Simulation summary

At the GGA-PBE level, Hf₃Fe₃PbGe₂ (hafnium iron lead germanide) (P-62m) (remark: doubtful: it includes the strain energy of another functional's geometry) shows an E_mix (ref. HfFeGe and HfFePb, both P-62m) of 25.93 meV/atom. According to GGA-PBE, Hf₃Fe₃Pb₂Ge (hafnium iron lead germanide) (P-6) (remark: doubtful: it includes the strain energy of another functional's geometry) has an E_mix (ref. HfFeGe and HfFePb, both P-62m) of -12.74 meV/atom.